Simulation summary

We ran r²SCAN+rVV10//rev-vdW-DF2 on CoCl2* → CoCl* + Cl* on Co-precovered, Si-terminated CoSi2(111) (5.4 Co/nm²) (1.12 nm² of surface per periodic cell) (remark: the same calculation in rev-vdW-DF2 missed its lab check on clean surfaces' barriers; may include the slab's own magnetism) and found that its Ea of the reverse step, with the products adsorbed apart as the reference is 0.22 eV.